Calculated properties

[RPA] indium phosphide, on the r2SCAN+rVV10 structure: formation energy = -0.3 eV per atom [experiment: formation enthalpy -88.7 kJ/mol (298 K)]